(14-50) ordered In1.5Al0.5F3 surface (R-3) by r²SCAN (remark: perhaps lowered by a distortion) → surface energy per unit area 0.1 J/m2
(0001) HgS2Ti surface (P63/mmc) by r²SCAN → surface energy per unit area 0.1 J/m2